Simulation summary

monoclinic ordered Hf<sub>0.5</sub>Zr<sub>0.5</sub>O<sub>2</sub> [Pc, no. 7], (100)-plane biaxial strain: +2%; DFT-PBEsol; hole effective mass (harmonic mean over directions) 2.748 m_e; strain energy 10.65 meV atom⁻¹; average in-plane normal stress (+ tensile, − compressive) 7.267 GPa
trigonal Al<sub>4</sub>BN<sub>6</sub>Y [P3m1, no. 156], at 12 GPa; revPBE; hole effective mass (harmonic mean over directions) 1.020 m_e
rock salt lithium chloride [Fm-3m, no. 225], (110)-plane biaxial strain: +4.5%; PBE+D4 (remark: doubtful); hole effective mass (harmonic mean over directions) 1.157 m_e
orthorhombic Al<sub>2</sub>LaO<sub>6</sub>Y [Imm2, no. 44]; DFT-PBE (remark: doubtful); hole effective mass (harmonic mean over directions) 1.035 m_e
β-Zn2V2O7 [C2/m]; DFT-PBE; hole effective mass (harmonic mean over directions) 1.891 m_e
Ge3Si3N8 [Pm]; PBE+rVV10L; hole effective mass (harmonic mean over directions) 1.305 m_e
LiNbO3 [C2/m], +1% uniaxial strain along [010], other dimensions held; r2SCAN+rVV10 (remark: doubtful); hole effective mass (harmonic mean over directions) 1.487 m_e
cubic Ba<sub>2</sub>O<sub>6</sub>PbTi [Fm-3m, no. 225]; DFT-PBEsol (remark: doubtful); hole effective mass (harmonic mean over directions) 1.161 m_e
monoclinic ordered GeS<sub>0.25</sub>Se<sub>0.5</sub>Te<sub>0.25</sub> [Pm, no. 6]; r2SCAN+rVV10; hole effective mass (harmonic mean over directions) 0.299 m_e
SrPbZr2O6 [Pmm2]; DFT-PBEsol (remark: doubtful); hole effective mass (harmonic mean over directions) 1.849 m_e
GeSi2 [P-3m1], -1% biaxial strain in the (0001) plane; DFT-PBEsol; hole effective mass (harmonic mean over directions) 0.176 m_e; strain energy 2.814 meV atom⁻¹; average in-plane normal stress (+ tensile, − compressive) -2.126 GPa
PbSnBr2I2 [R3m]; rev-vdW-DF2 (remark: doubtful); hole effective mass (harmonic mean over directions) 0.996 m_e
cubic Ag<sub>6</sub>Cl<sub>8</sub>Mg [Fm-3m, no. 225]; PBEsol+D3; hole effective mass (harmonic mean over directions) 0.658 m_e
monoclinic AuS<sub>2</sub>Sb [C2/c, no. 15], keeping the AgSbS<sub>2</sub> lattice; DFT (r2SCAN); hole effective mass (harmonic mean over directions) 0.451 m_e
SnSiO4 [Pc], +4.5% biaxial strain in the (001) plane; DFT (r2SCAN); hole effective mass (harmonic mean over directions) 5.303 m_e; strain energy 5.448 meV atom⁻¹; average in-plane normal stress (+ tensile, − compressive) 1.398 GPa
39R-carborundum [R3m, no. 160], +2.25% uniaxial deformation along [0001]; GFN1-xTB (tight binding); hole effective mass (harmonic mean over directions) 1.067 m_e; vs experimental value: unstrained SiC (6H, P63mc): hole mass = 1 m_e (single overall value)
Pb2ZrGeO6 [I4mm], Amm2 order with 100% unlike pairs; vdW-DF-cx (remark: doubtful); hole effective mass (harmonic mean over directions) 0.500 m_e
InAlN2 [Cm], +0.8% biaxial strain in the (001) plane; DFT-PBEsol; hole effective mass (harmonic mean over directions) 0.462 m_e; strain energy 1.388 meV atom⁻¹; average in-plane normal stress (+ tensile, − compressive) 2.147 GPa
trigonal Cl<sub>6</sub>Na<sub>2</sub>WZr [P-3m1, no. 164]; DFT-PBE; hole effective mass (harmonic mean over directions) 0.250 m_e
monoclinic ordered Sn<sub>0.25</sub>Ge<sub>0.25</sub>Si<sub>0.5</sub>O<sub>2</sub> [Pm, no. 6]; DFT-PBE; hole effective mass (harmonic mean over directions) 1.440 m_e
tetragonal ordered Hf<sub>0.25</sub>Zr<sub>0.5</sub>Ti<sub>0.25</sub>O<sub>2</sub> [P-4m2, no. 115]; DFT (r2SCAN) (remark: doubtful); hole effective mass (harmonic mean over directions) 1.562 m_e
GeSe<sub>6</sub>Sn<sub>2</sub>, 2D slab, +6% in-plane biaxial strain; DFT-PBE; hole effective mass (harmonic mean over directions) 0.407 m_e; strain energy 64.69 meV atom⁻¹; average in-plane stress (tensile positive) 3.536 N/m
orthorhombic Cu<sub>2</sub>KNbSe<sub>4</sub> [Ama2, no. 40]; DFT-PBE (remark: doubtful); hole effective mass (harmonic mean over directions) 0.939 m_e
BaSrZr2O6 [P4/mmm]; DFT-PBE (remark: doubtful); hole effective mass (harmonic mean over directions) 1.214 m_e